Relaxed structures from a DFT study of these cases:
- H2 adsorbed on amorphous Ta2O5 with 4.7 OH per nm², carrying the product of O-H* + Ru(dmpd)2 → O-Ru(dmpd)* + Hdmpd
- the reaction Ru(dmpd)* + H2 → RuH* + Hdmpd on amorphous Ta2O5 with 4.7 OH per nm², carrying the product of O-H* + Ru(dmpd)2 → O-Ru(dmpd)* + Hdmpd
- the reaction Ru(dmpd)* + H2 → RuH(dmpd)* + H* (with that H on an atom that held the fragment) on amorphous Ta2O5 with 4.7 OH per nm², carrying the product of O-H* + Ru(dmpd)2 → O-Ru(dmpd)* + Hdmpd

They can include metastable forms and reference structures, such as a clean host or a free molecule. Learned potentials proposed many of the starting structures, and made any amorphous part.

A slab (H12O66RuTa24), relaxed in r2SCAN+rVV10 with the first 49 atoms held:
103
Lattice="11.1278 0 0 -0.443 11.4116 0 0 0 30" pbc="T T F"
H 3.724 9.519 6
H 2.882 7.387 6.176
O 2.842 9.295 6.318
O 2.924 6.495 6.567
H 0.595 9.244 6.573
H 1.854 0.684 7.546
O 0.745 9.534 7.479
H 6.773 5.905 7.679
O 9.882 7.999 7.74
O 7.698 6.181 7.752
O 4.599 10.292 7.785
O 2.536 0.328 8.125
O 4.84 5.154 8.054
Ta 2.679 9.712 8.248
Ta 3.183 6.081 8.387
O 7.596 0.341 8.471
O 9.711 10.951 8.577
H 5.228 4.592 8.747
O 1.61 5.16 8.701
O 10.525 2.332 8.774
O 10.202 5.142 8.752
Ta 9.133 6.652 8.841
O 3.209 7.957 8.753
Ta 5.841 0.005 9.033
O 1.934 2.64 8.963
Ta 10.502 9.309 9.037
O 4.866 1.625 9.154
Ta 9.224 1.087 9.33
Ta 0.372 3.85 9.551
O 7.918 2.576 9.663
O 1.227 9.526 9.707
Ta 3.028 1.444 9.814
O 8.508 8.423 9.819
O 3.427 10.754 9.916
O -0.254 7.551 10.128
O 3.652 5.792 10.381
O 8.093 5.994 10.474
O 5.946 4.169 10.618
O 5.814 10.594 10.649
Ta 7.89 4.029 10.814
O 9.86 3.814 10.904
O 9.649 0.663 11.041
O 5.704 8.032 10.97
O 10.435 9.963 11.014
O 1.763 1.004 11.234
O 3.557 2.826 11.165
O 1.224 3.877 11.188
Ta 7.494 7.897 11.373
O 2.809 8.551 11.393
Ta 0.822 8.433 11.544
Ta 4.334 4.617 11.554
Ta 4.379 9.523 11.615
Ta -0.21 11.408 12.218
O 1.22 6.757 12.427
O 7.721 9.412 12.462
O 3.774 11.241 12.484
O -0.057 2.026 12.559
O 8.007 3.519 12.584
Ta 1.949 2.718 12.71
O 1 9.989 12.713
O 10.241 8.111 12.768
O 2.926 4.584 12.921
O 5.392 5.514 12.9
Ta 10.049 3.6 12.967
O 9.949 5.454 13.03
O 7.701 6.856 13.026
O 4.815 9.023 13.336
O 3.556 2.313 13.708
O 9.699 11.107 13.7
O 1.625 0.877 13.75
O 0.767 3.942 13.788
Ta 1.79 5.844 14.003
Ta 3.477 0.385 14.06
Ta 9.685 7.023 14.118
O 3.198 7.066 14.107
Ta 8.196 10.149 14.163
Ta 6.477 5.997 14.348
O 6.689 11.274 14.258
O 9.387 3.186 14.74
O 2.885 10.089 14.943
O 0.199 6.682 15.02
O 8.654 8.479 14.981
Ta 3.939 8.52 15.147
O 8.321 5.7 15.186
O 6.266 4.321 15.272
O 5.613 7.241 15.342
O 4.813 0.789 15.467
O 2.502 4.669 15.617
H 3.388 4.331 15.789
Ta 8.005 3.77 15.86
Ta 6.507 0.333 16.076
O 7.338 2.035 16.228
O 5.352 9.676 16.164
O 7.97 10.732 16.185
O 2.89 7.888 16.543
H 6.051 9.076 16.454
Ru 1.889 6.234 16.67
H 8.388 10.32 16.945
O 8.584 4.204 17.6
H 2.986 5.75 17.678
H 8.868 5.063 17.919
O 6.335 0.156 17.974
H 5.468 10.85 18.448

A slab (H12O66RuTa24), relaxed in r2SCAN+rVV10 with the first 49 atoms held:
103
Lattice="11.1278 0 0 -0.443 11.4116 0 0 0 30" pbc="T T F"
H 3.724 9.519 6
H 2.882 7.387 6.176
O 2.842 9.295 6.318
O 2.924 6.495 6.567
H 0.595 9.244 6.573
H 1.854 0.684 7.546
O 0.745 9.534 7.479
H 6.773 5.905 7.679
O 9.882 7.999 7.74
O 7.698 6.181 7.752
O 4.599 10.292 7.785
O 2.536 0.328 8.125
O 4.84 5.154 8.054
Ta 2.679 9.712 8.248
Ta 3.183 6.081 8.387
O 7.596 0.341 8.471
O 9.711 10.951 8.577
H 5.228 4.592 8.747
O 1.61 5.16 8.701
O 10.525 2.332 8.774
O 10.202 5.142 8.752
Ta 9.133 6.652 8.841
O 3.209 7.957 8.753
Ta 5.841 0.005 9.033
O 1.934 2.64 8.963
Ta 10.502 9.309 9.037
O 4.866 1.625 9.154
Ta 9.224 1.087 9.33
Ta 0.372 3.85 9.551
O 7.918 2.576 9.663
O 1.227 9.526 9.707
Ta 3.028 1.444 9.814
O 8.508 8.423 9.819
O 3.427 10.754 9.916
O -0.254 7.551 10.128
O 3.652 5.792 10.381
O 8.093 5.994 10.474
O 5.946 4.169 10.618
O 5.814 10.594 10.649
Ta 7.89 4.029 10.814
O 9.86 3.814 10.904
O 9.649 0.663 11.041
O 5.704 8.032 10.97
O 10.435 9.963 11.014
O 1.763 1.004 11.234
O 3.557 2.826 11.165
O 1.224 3.877 11.188
Ta 7.494 7.897 11.373
O 2.809 8.551 11.393
Ta 4.325 4.603 11.545
Ta 0.823 8.465 11.525
Ta 4.384 9.518 11.609
Ta 0.232 0.002 12.226
O 1.256 6.726 12.356
O 7.689 9.39 12.496
O 3.783 11.227 12.501
O -0.045 2.031 12.581
O 8.007 3.536 12.594
Ta 1.954 2.713 12.728
O 10.276 8.08 12.737
O 1.015 9.995 12.706
O 5.407 5.471 12.867
Ta 10.029 3.598 12.987
O 2.932 4.626 12.964
O 9.991 5.429 13.008
O 7.737 6.817 13.002
O 4.834 8.996 13.308
O 3.557 2.319 13.709
O 9.709 11.04 13.673
O 1.648 0.868 13.756
O 0.807 3.924 13.858
Ta 1.686 5.863 13.932
Ta 3.512 0.379 14.083
Ta 9.639 7.044 14.103
O 7.306 0.155 14.2
Ta 8.156 10.192 14.192
Ta 6.53 5.881 14.304
O 2.885 7.254 14.387
O 9.391 3.153 14.76
O 0.14 6.605 14.939
O 8.697 8.512 14.994
O 2.998 10.118 15.036
O 8.365 5.683 15.177
O 5.632 7.132 15.207
Ta 4.112 8.559 15.185
O 6.349 4.235 15.279
O 4.927 0.847 15.386
O 5.9 9.678 15.652
Ta 8.078 3.772 15.942
O 2.442 5.243 15.89
Ta 6.614 0.404 16.03
O 8.157 10.913 16.16
H 2.616 4.401 16.32
H 6.228 9.192 16.419
O 7.411 2.076 16.467
Ru 2.752 7.024 16.662
H 8.496 10.402 16.899
O 4.062 8.326 17.104
O 8.713 4.323 17.625
O 5.746 11.251 17.796
H 9 5.193 17.91
H 5.252 10.494 18.126
H 2.801 6.758 18.221

A slab (H12O66RuTa24, net moment 2 μB), relaxed in r2SCAN+rVV10 with the first 49 atoms held:
103
Lattice="11.1278 0 0 -0.443 11.4116 0 0 0 30" pbc="T T F"
H 3.724 9.519 6
H 2.882 7.387 6.176
O 2.842 9.295 6.318
O 2.924 6.495 6.567
H 0.595 9.244 6.573
H 1.854 0.684 7.546
O 0.745 9.534 7.479
H 6.773 5.905 7.679
O 9.882 7.999 7.74
O 7.698 6.181 7.752
O 4.599 10.292 7.785
O 2.536 0.328 8.125
O 4.84 5.154 8.054
Ta 2.679 9.712 8.248
Ta 3.183 6.081 8.387
O 7.596 0.341 8.471
O 9.711 10.951 8.577
H 5.228 4.592 8.747
O 1.61 5.16 8.701
O 10.525 2.332 8.774
O 10.202 5.142 8.752
Ta 9.133 6.652 8.841
O 3.209 7.957 8.753
Ta 5.841 0.005 9.033
O 1.934 2.64 8.963
Ta 10.502 9.309 9.037
O 4.866 1.625 9.154
Ta 9.224 1.087 9.33
Ta 0.372 3.85 9.551
O 7.918 2.576 9.663
O 1.227 9.526 9.707
Ta 3.028 1.444 9.814
O 8.508 8.423 9.819
O 3.427 10.754 9.916
O -0.254 7.551 10.128
O 3.652 5.792 10.381
O 8.093 5.994 10.474
O 5.946 4.169 10.618
O 5.814 10.594 10.649
Ta 7.89 4.029 10.814
O 9.86 3.814 10.904
O 9.649 0.663 11.041
O 5.704 8.032 10.97
O 10.435 9.963 11.014
O 1.763 1.004 11.234
O 3.557 2.826 11.165
O 1.224 3.877 11.188
Ta 7.494 7.897 11.373
O 2.809 8.551 11.393
Ta 4.322 4.602 11.546
Ta 0.819 8.461 11.535
Ta 4.381 9.518 11.592
Ta -0.22 11.41 12.233
O 1.282 6.767 12.433
O 7.676 9.393 12.496
O 3.777 11.219 12.492
O -0.047 2.031 12.58
O 8.007 3.546 12.597
Ta 1.952 2.712 12.727
O 10.258 8.074 12.724
O 1.011 9.993 12.708
O 5.405 5.471 12.865
Ta 10.028 3.597 12.988
O 2.93 4.618 12.971
O 9.995 5.427 13.026
O 7.734 6.82 13.006
O 4.851 8.998 13.288
O 3.56 2.302 13.694
O 9.699 11.019 13.667
O 1.639 0.869 13.76
O 0.802 3.926 13.859
Ta 1.718 5.852 13.992
Ta 3.506 0.372 14.072
Ta 9.649 7.051 14.112
O 7.349 0.221 14.194
Ta 8.131 10.189 14.194
Ta 6.543 5.862 14.297
O 3.019 7.151 14.461
O 9.389 3.13 14.763
O 0.159 6.656 14.942
O 8.71 8.516 15.001
O 2.96 10.087 15.005
O 6.365 4.202 15.25
O 8.37 5.673 15.184
O 5.638 7.08 15.242
Ta 4.167 8.614 15.17
O 4.939 0.805 15.357
O 6.046 9.639 15.488
Ta 8.082 3.758 15.942
O 2.281 5.157 15.937
Ta 6.636 0.407 16.018
O 8.178 10.94 16.164
H 6.37 9.152 16.258
H 1.88 4.442 16.436
O 7.387 2.077 16.516
Ru 3.181 6.845 16.683
H 8.493 10.415 16.905
O 4.203 8.511 17.072
O 8.747 4.318 17.614
O 5.697 11.08 17.692
H 8.903 5.207 17.938
H 5.18 10.277 17.871
H 3.328 6.591 18.245

A slab (C7H22O66RuTa24), relaxed in r2SCAN+rVV10 with the first 49 atoms held:
120
Lattice="11.1278 0 0 -0.443 11.4116 0 0 0 30" pbc="T T F"
H 3.724 9.519 6
H 2.882 7.387 6.176
O 2.842 9.295 6.318
O 2.924 6.495 6.567
H 0.595 9.244 6.573
H 1.854 0.684 7.546
O 0.745 9.534 7.479
H 6.773 5.905 7.679
O 9.882 7.999 7.74
O 7.698 6.181 7.752
O 4.599 10.291 7.785
O 2.536 0.328 8.125
O 4.84 5.154 8.054
Ta 2.679 9.712 8.248
Ta 3.183 6.081 8.387
O 7.596 0.341 8.471
O 9.711 10.951 8.577
H 5.228 4.593 8.747
O 1.61 5.16 8.701
O 10.525 2.332 8.774
O 10.202 5.142 8.752
Ta 9.133 6.652 8.841
O 3.209 7.957 8.753
Ta 5.841 0.005 9.033
O 1.934 2.64 8.963
Ta 10.502 9.309 9.037
O 4.866 1.625 9.154
Ta 9.224 1.087 9.33
Ta 0.371 3.85 9.551
O 7.918 2.576 9.663
O 1.227 9.525 9.707
Ta 3.028 1.444 9.814
O 8.508 8.423 9.819
O 3.427 10.754 9.916
O -0.254 7.551 10.129
O 3.652 5.793 10.381
O 8.093 5.995 10.474
O 5.946 4.169 10.618
O 5.814 10.594 10.649
Ta 7.89 4.029 10.814
O 9.86 3.814 10.904
O 9.649 0.663 11.041
O 5.704 8.032 10.97
O 10.435 9.963 11.014
O 1.763 1.004 11.234
O 3.557 2.826 11.165
O 1.224 3.877 11.188
Ta 7.494 7.897 11.373
O 2.809 8.551 11.393
Ta 4.333 4.613 11.545
Ta 0.831 8.444 11.524
Ta 4.385 9.518 11.636
Ta -0.204 11.409 12.215
O 1.209 6.697 12.291
O 7.731 9.408 12.463
O 3.752 11.242 12.501
O -0.053 2.03 12.558
O 8.01 3.511 12.586
Ta 1.942 2.715 12.717
O 1.009 9.991 12.712
O 10.262 8.102 12.757
O 2.923 4.602 12.928
O 5.37 5.536 12.882
Ta 10.047 3.6 12.977
O 9.943 5.444 12.997
O 7.703 6.844 13.016
O 4.823 9.039 13.346
O 9.717 11.106 13.7
O 1.614 0.871 13.752
O 3.522 2.315 13.753
O 0.789 3.934 13.824
Ta 1.761 5.894 13.911
Ta 3.462 0.366 14.082
Ta 9.676 7.018 14.099
O 2.943 7.308 14.125
Ta 8.212 10.155 14.16
O 6.73 11.315 14.237
Ta 6.466 5.989 14.329
O 9.406 3.194 14.756
O 0.193 6.619 14.924
O 8.673 8.485 14.978
O 2.871 10.119 15.057
O 6.263 4.312 15.249
O 8.317 5.703 15.176
Ta 3.936 8.535 15.224
O 5.599 7.257 15.272
O 4.838 0.804 15.448
O 2.671 5.189 15.617
H 2.892 4.254 15.679
Ta 8.001 3.794 15.851
Ta 6.53 0.347 16.05
O 5.423 9.722 16.143
O 7.364 2.052 16.218
O 8.01 10.752 16.174
H 6.091 9.119 16.492
H 0.41 3.369 16.675
O 3.252 7.776 16.717
H 8.397 10.286 16.919
H 2.03 2.717 16.977
C 1.146 3.149 17.453
Ru 2.212 6.209 17.46
O 8.496 4.243 17.623
H 10.174 7.373 17.654
H 10.694 5.17 17.945
O 6.381 0.207 17.966
H 0.736 2.37 18.103
H 3.61 3.98 18.163
H 0.119 8.68 18.193
C 1.51 4.365 18.264
H 8.424 3.648 18.374
C 0.517 5.364 18.434
H 5.517 10.894 18.432
C 10.799 7.726 18.477
C 2.875 4.638 18.63
C 0.744 6.73 18.834
C 2.006 7.157 19.336
H 10.152 7.906 19.342
H 2.158 8.234 19.354
H 3.155 4.927 19.636
H 2.517 6.631 20.134

A slab (H12O66RuTa24), relaxed in r2SCAN+rVV10 with the first 49 atoms held:
103
Lattice="11.1278 0 0 -0.443 11.4116 0 0 0 30" pbc="T T F"
H 3.724 9.519 6
H 2.882 7.387 6.176
O 2.842 9.295 6.318
O 2.924 6.495 6.567
H 0.595 9.244 6.573
H 1.854 0.684 7.546
O 0.745 9.534 7.479
H 6.773 5.905 7.679
O 9.882 7.999 7.74
O 7.698 6.181 7.752
O 4.599 10.291 7.785
O 2.536 0.328 8.125
O 4.84 5.154 8.054
Ta 2.679 9.712 8.248
Ta 3.183 6.081 8.387
O 7.596 0.341 8.471
O 9.711 10.951 8.577
H 5.228 4.593 8.747
O 1.61 5.16 8.701
O 10.525 2.332 8.774
O 10.202 5.142 8.752
Ta 9.133 6.652 8.841
O 3.209 7.957 8.753
Ta 5.841 0.005 9.033
O 1.934 2.64 8.963
Ta 10.502 9.309 9.037
O 4.866 1.625 9.154
Ta 9.224 1.087 9.33
Ta 0.371 3.85 9.551
O 7.918 2.576 9.663
O 1.227 9.525 9.707
Ta 3.028 1.444 9.814
O 8.508 8.423 9.819
O 3.427 10.754 9.916
O -0.254 7.551 10.129
O 3.652 5.793 10.381
O 8.093 5.995 10.474
O 5.946 4.169 10.618
O 5.814 10.594 10.649
Ta 7.89 4.029 10.814
O 9.86 3.814 10.904
O 9.649 0.663 11.041
O 5.704 8.032 10.97
O 10.435 9.963 11.014
O 1.763 1.004 11.234
O 3.557 2.826 11.165
O 1.224 3.877 11.188
Ta 7.494 7.897 11.373
O 2.809 8.551 11.393
Ta 0.821 8.431 11.544
Ta 4.333 4.617 11.553
Ta 4.377 9.521 11.613
Ta -0.212 11.409 12.217
O 1.213 6.758 12.417
O 7.716 9.415 12.459
O 3.763 11.229 12.486
O -0.055 2.03 12.556
O 8.01 3.524 12.588
Ta 1.95 2.719 12.712
O 0.998 9.99 12.716
O 10.229 8.114 12.761
O 2.928 4.577 12.92
O 5.392 5.518 12.896
Ta 10.053 3.601 12.971
O 9.958 5.455 13.034
O 7.702 6.856 13.025
O 4.814 9.019 13.338
O 3.555 2.294 13.701
O 9.692 11.109 13.698
O 1.61 0.874 13.755
O 0.775 3.941 13.803
Ta 1.794 5.849 14
Ta 3.455 0.369 14.059
Ta 9.682 7.027 14.114
O 3.205 7.065 14.073
Ta 8.191 10.147 14.159
O 6.673 11.263 14.249
Ta 6.472 6.001 14.345
O 9.394 3.175 14.742
O 0.199 6.709 15.011
O 8.647 8.48 14.977
O 2.869 10.077 14.955
Ta 3.935 8.511 15.133
O 8.318 5.688 15.175
O 6.245 4.331 15.275
O 5.616 7.251 15.339
O 4.791 0.776 15.47
O 2.563 4.705 15.613
Ta 7.995 3.775 15.839
H 3.489 4.499 15.789
Ta 6.489 0.327 16.057
O 7.318 2.036 16.178
O 5.324 9.679 16.189
O 7.957 10.726 16.179
O 2.883 7.787 16.483
H 6.023 9.079 16.479
Ru 1.801 6.206 16.638
H 8.356 10.283 16.932
O 8.532 4.187 17.602
H 2.86 5.728 17.689
O 6.364 0.193 17.973
H 8.469 3.594 18.354
H 5.498 10.89 18.452

A slab (H12O66RuTa24), relaxed in r2SCAN+rVV10 with the first 49 atoms held:
103
Lattice="11.1278 0 0 -0.443 11.4116 0 0 0 30" pbc="T T F"
H 3.724 9.519 6
H 2.882 7.387 6.176
O 2.842 9.295 6.318
O 2.924 6.495 6.567
H 0.595 9.244 6.573
H 1.854 0.684 7.546
O 0.745 9.534 7.479
H 6.773 5.905 7.679
O 9.882 7.999 7.74
O 7.698 6.181 7.752
O 4.599 10.291 7.785
O 2.536 0.328 8.125
O 4.84 5.154 8.054
Ta 2.679 9.712 8.248
Ta 3.183 6.081 8.387
O 7.596 0.341 8.471
O 9.711 10.951 8.577
H 5.228 4.593 8.747
O 1.61 5.16 8.701
O 10.525 2.332 8.774
O 10.202 5.142 8.752
Ta 9.133 6.652 8.841
O 3.209 7.957 8.753
Ta 5.841 0.005 9.033
O 1.934 2.64 8.963
Ta 10.502 9.309 9.037
O 4.866 1.625 9.154
Ta 9.224 1.087 9.33
Ta 0.371 3.85 9.551
O 7.918 2.576 9.663
O 1.227 9.525 9.707
Ta 3.028 1.444 9.814
O 8.508 8.423 9.819
O 3.427 10.754 9.916
O -0.254 7.551 10.129
O 3.652 5.793 10.381
O 8.093 5.995 10.474
O 5.946 4.169 10.618
O 5.814 10.594 10.649
Ta 7.89 4.029 10.814
O 9.86 3.814 10.904
O 9.649 0.663 11.041
O 5.704 8.032 10.97
O 10.435 9.963 11.014
O 1.763 1.004 11.234
O 3.557 2.826 11.165
O 1.224 3.877 11.188
Ta 7.494 7.897 11.373
O 2.809 8.551 11.393
Ta 0.823 8.433 11.544
Ta 4.334 4.617 11.553
Ta 4.379 9.522 11.616
Ta -0.21 11.409 12.216
O 1.22 6.757 12.424
O 7.723 9.415 12.457
O 3.768 11.239 12.481
O -0.058 2.028 12.557
O 8.007 3.521 12.586
Ta 1.948 2.72 12.71
O 1.001 9.991 12.712
O 10.241 8.112 12.77
O 2.927 4.583 12.92
O 5.388 5.525 12.895
Ta 10.049 3.6 12.972
O 9.95 5.455 13.033
O 7.7 6.859 13.027
O 4.814 9.027 13.338
O 3.554 2.308 13.706
O 9.701 11.108 13.7
O 1.617 0.878 13.751
O 0.769 3.943 13.791
Ta 1.791 5.845 14.002
Ta 3.466 0.38 14.055
Ta 9.685 7.024 14.12
O 3.195 7.072 14.104
Ta 8.198 10.148 14.157
O 6.686 11.271 14.245
Ta 6.468 6.006 14.346
O 9.395 3.184 14.746
O 2.878 10.089 14.945
O 0.201 6.688 15.018
O 8.65 8.48 14.978
O 8.315 5.695 15.179
Ta 3.934 8.521 15.152
O 6.246 4.331 15.267
O 5.61 7.252 15.344
O 4.803 0.784 15.464
O 2.524 4.682 15.612
Ta 7.994 3.783 15.842
H 3.419 4.369 15.786
Ta 6.5 0.332 16.054
O 7.327 2.041 16.177
O 5.343 9.687 16.178
O 7.968 10.732 16.177
O 2.889 7.881 16.542
H 6.039 9.085 16.469
Ru 1.865 6.234 16.666
H 8.366 10.289 16.93
O 8.507 4.196 17.61
H 2.946 5.753 17.693
O 6.371 0.198 17.968
H 8.46 3.6 18.362
H 5.506 10.894 18.448

A slab (H12O66RuTa24), relaxed in r2SCAN+rVV10 with the first 49 atoms held:
103
Lattice="11.1278 0 0 -0.443 11.4116 0 0 0 30" pbc="T T F"
H 3.724 9.519 6
H 2.882 7.387 6.176
O 2.842 9.295 6.318
O 2.924 6.495 6.567
H 0.595 9.244 6.573
H 1.854 0.684 7.546
O 0.745 9.534 7.479
H 6.773 5.905 7.679
O 9.882 7.999 7.74
O 7.698 6.181 7.752
O 4.599 10.292 7.785
O 2.536 0.328 8.125
O 4.84 5.154 8.054
Ta 2.679 9.712 8.248
Ta 3.183 6.081 8.387
O 7.596 0.341 8.471
O 9.711 10.951 8.577
H 5.228 4.592 8.747
O 1.61 5.16 8.701
O 10.525 2.332 8.774
O 10.202 5.142 8.752
Ta 9.133 6.652 8.841
O 3.209 7.957 8.753
Ta 5.841 0.005 9.033
O 1.934 2.64 8.963
Ta 10.502 9.309 9.037
O 4.866 1.625 9.154
Ta 9.224 1.087 9.33
Ta 0.372 3.85 9.551
O 7.918 2.576 9.663
O 1.227 9.526 9.707
Ta 3.028 1.444 9.814
O 8.508 8.423 9.819
O 3.427 10.754 9.916
O -0.254 7.551 10.129
O 3.652 5.792 10.381
O 8.093 5.994 10.474
O 5.946 4.169 10.618
O 5.814 10.594 10.649
Ta 7.89 4.029 10.814
O 9.86 3.814 10.904
O 9.649 0.663 11.041
O 5.704 8.032 10.97
O 10.435 9.963 11.014
O 1.763 1.004 11.234
O 3.557 2.826 11.165
O 1.224 3.877 11.188
Ta 7.494 7.897 11.373
O 2.809 8.551 11.393
Ta 4.327 4.606 11.545
Ta 0.824 8.465 11.523
Ta 4.387 9.515 11.629
Ta 0.236 0.006 12.217
O 1.244 6.715 12.328
O 7.713 9.397 12.479
O 3.773 11.228 12.503
O -0.048 2.032 12.567
O 8.007 3.528 12.592
Ta 1.954 2.709 12.722
O 10.279 8.087 12.746
O 1.015 9.998 12.704
O 5.395 5.493 12.867
Ta 10.032 3.596 12.984
O 2.931 4.617 12.959
O 9.985 5.433 13.002
O 7.726 6.825 13.004
O 4.825 9.011 13.339
O 3.548 2.311 13.714
O 9.72 11.079 13.684
O 1.633 0.871 13.754
O 0.8 3.919 13.845
Ta 1.673 5.852 13.908
Ta 3.49 0.368 14.084
Ta 9.641 7.037 14.101
O 7.239 0.043 14.197
Ta 8.19 10.187 14.174
Ta 6.502 5.916 14.313
O 2.863 7.246 14.358
O 9.406 3.169 14.76
O 0.14 6.601 14.938
O 8.679 8.508 14.978
O 2.939 10.111 15.036
O 8.348 5.689 15.166
O 5.602 7.166 15.219
Ta 4.046 8.548 15.22
O 6.313 4.27 15.281
O 4.886 0.836 15.408
O 2.403 5.201 15.847
Ta 8.059 3.796 15.909
O 5.705 9.717 15.865
Ta 6.579 0.387 16.026
H 2.697 4.372 16.234
O 8.113 10.869 16.151
O 7.407 2.076 16.347
Ru 2.619 6.989 16.632
H 5.982 9.25 16.662
H 8.438 10.336 16.881
O 3.939 8.253 17.123
O 8.615 4.308 17.634
O 6.275 0.039 17.883
H 2.609 6.714 18.189
H 5.323 10.767 18.326
H 8.584 3.798 18.447

A slab (H12O66RuTa24, net moment 2 μB), relaxed in r2SCAN+rVV10 with the first 49 atoms held:
103
Lattice="11.1278 0 0 -0.443 11.4116 0 0 0 30" pbc="T T F"
H 3.724 9.519 6
H 2.882 7.387 6.176
O 2.842 9.295 6.318
O 2.924 6.495 6.567
H 0.595 9.244 6.573
H 1.854 0.684 7.546
O 0.745 9.534 7.479
H 6.773 5.905 7.679
O 9.882 7.999 7.74
O 7.698 6.181 7.752
O 4.599 10.292 7.785
O 2.536 0.328 8.125
O 4.84 5.154 8.054
Ta 2.679 9.712 8.248
Ta 3.183 6.081 8.387
O 7.596 0.341 8.471
O 9.711 10.951 8.577
H 5.228 4.592 8.747
O 1.61 5.16 8.701
O 10.525 2.332 8.774
O 10.202 5.142 8.752
Ta 9.133 6.652 8.841
O 3.209 7.957 8.753
Ta 5.841 0.005 9.033
O 1.934 2.64 8.963
Ta 10.502 9.309 9.037
O 4.866 1.625 9.154
Ta 9.224 1.087 9.33
Ta 0.372 3.85 9.551
O 7.918 2.576 9.663
O 1.227 9.526 9.707
Ta 3.028 1.444 9.814
O 8.508 8.423 9.819
O 3.427 10.754 9.916
O -0.254 7.551 10.129
O 3.652 5.792 10.381
O 8.093 5.994 10.474
O 5.946 4.169 10.618
O 5.814 10.594 10.649
Ta 7.89 4.029 10.814
O 9.86 3.814 10.904
O 9.649 0.663 11.041
O 5.704 8.032 10.97
O 10.435 9.963 11.014
O 1.763 1.004 11.234
O 3.557 2.826 11.165
O 1.224 3.877 11.188
Ta 7.494 7.897 11.373
O 2.809 8.551 11.393
Ta 4.322 4.602 11.546
Ta 0.82 8.461 11.535
Ta 4.381 9.518 11.592
Ta 0.223 0 12.231
O 1.282 6.767 12.43
O 7.678 9.395 12.493
O 3.773 11.22 12.488
O -0.048 2.033 12.578
O 8.007 3.547 12.599
Ta 1.951 2.713 12.727
O 10.258 8.075 12.724
O 1.012 9.994 12.707
O 5.4 5.478 12.864
Ta 10.029 3.599 12.99
O 2.931 4.617 12.971
O 9.994 5.428 13.027
O 7.732 6.822 13.007
O 4.851 9.002 13.289
O 3.558 2.3 13.694
O 9.7 11.021 13.667
O 1.634 0.869 13.759
O 0.803 3.927 13.858
Ta 1.718 5.853 13.99
Ta 3.5 0.369 14.068
Ta 9.65 7.053 14.113
O 7.345 0.219 14.186
Ta 8.132 10.19 14.19
Ta 6.535 5.866 14.297
O 3.018 7.152 14.46
O 9.398 3.129 14.767
O 0.163 6.661 14.937
O 8.706 8.517 14.997
O 2.955 10.087 15.003
O 8.372 5.664 15.176
O 5.638 7.088 15.243
Ta 4.165 8.615 15.173
O 6.35 4.212 15.257
O 4.932 0.803 15.355
O 6.037 9.646 15.497
Ta 8.083 3.778 15.93
O 2.275 5.158 15.937
Ta 6.634 0.413 16.005
O 8.177 10.943 16.16
H 6.362 9.159 16.268
H 1.848 4.461 16.44
O 7.378 2.091 16.491
Ru 3.168 6.85 16.683
H 8.478 10.401 16.895
O 4.188 8.515 17.074
O 8.695 4.314 17.633
O 5.709 11.106 17.696
H 5.193 10.306 17.884
H 3.32 6.589 18.244
H 8.537 3.892 18.481
